Formula	Space group	System	Functional	Remark	Result
tetragonal P42/nmc phase of ZrO₂ with La (12.5% of cation sites) and Ti (6.25% of cation sites), charge-balanced by vacancies on 3.12% of the O sublattice	-	stress-free, Zr₂₆La₄Ti₂O₆₂ SQS supercell, one configuration	r²SCAN+rVV10	this method missed its lab check; the tetragonal cell is distorted, and is tetragonal only on average	direction-averaged clamped-strain static permittivity 35.4; lowest principal static dielectric constant at constant strain 29.6; intermediate principal static κ at fixed strain 33.2; highest principal static k value at fixed strain 43.3
GaSb	-	point defect Cr_Ga	HSE06	a charge may not be stable; this method missed its lab check	minimum stable charge state -2 e
a single Fe adatom on monolayer WSe2	-	unreacted with the surface	HSE06+D3(BJ)//r²SCAN+rVV10	the same calculation in r2SCAN+rVV10 missed its lab check	single-atom adsorption strength relative to the gas-phase atom (higher = more strongly bound) 0.49 eV
Al-terminated NiAl(100) surface with one Al atom at 2.9 Å depth replaced by I	-	-	rev-vdW-DF2	this method missed its lab check on pure metals	energy of segregation from the corresponding site 5.7 Å deep to this site (negative if favorable) -0.30 eV
bare Rh(111)	-	surface Rh atom (bonded to H and 9 Rh; level with the adsorbate-free surface's top heavy atom; one of 2 alike) beside reacted B2H6 (split into B2H5 (on Rh) and H (on Rh)), coverage 1.01 per nm²	RPBE ΔSCF on r²SCAN+rVV10 geometries	its lab check passed, but had no case like this; other products may be lower	Rh 3d5/2 BE (vs. EF, one-point calibration to experiment) 306.80 eV; Rh 3d5/2 BE shift from the substrate signal -0.42 eV
ordered Si₀.₅Ge₀.₅	F4̄3m	lattice Si atom given an initial recoil energy, coordination 4 Ge, 144-atom box, 0 K, recoil angle ≈3° to [111] and 3° to a PKA-to-neighbor bond vector, impact parameter b = 0.1 Å for Ge 2.4 Å ahead	r²SCAN molecular dynamics	not checked against measurements; from the kinematics of one head-on collision with a free atom	threshold H ion energy for any lasting displacement damage 112 eV; threshold He ion energy for any lasting displacement damage 34.3 eV; threshold B ion energy for any lasting displacement damage 18.7 eV; threshold F ion energy for any lasting displacement damage 15.6 eV; threshold Ar ion energy for any lasting displacement damage 15.5 eV; threshold As ion energy for any lasting displacement damage 18.9 eV
the gas-phase dissociation ZnCl(OiPr)⁺ → ZnCl + OiPr⁺ (rearranged)	-	-	ωB97M-V//ωB97X-D3(BJ)	not checked against measurements; unsure, as CCSD(T) disagrees; the ion is at best metastable	dissociation energy D_0 -0.22 eV
Cl-loss channel forming NbCl₄(NH₃)⁻ in DEA to gaseous NbCl₅(NH₃)	-	-	ωB97M-V//ωB97X-D3(BJ)	not checked against measurements; far from the other functionals	thermochemical onset at 0 K 0.40 eV